We ran r2SCAN and r2SCAN+rVV10 on ordered Mg₀.₅Zn₀.₅Se (Pmn2₁, #31) and found that its static dielectric constant κ is 7.9.
When SnSe₂ (Fd3̄m, #227) is calculated with r2SCAN and r2SCAN+rVV10, the static dielectric constant κ is 15.2. In experiments on SnSe2 (P-3m1), the static permittivity is 10 (along c, infrared reflectivity).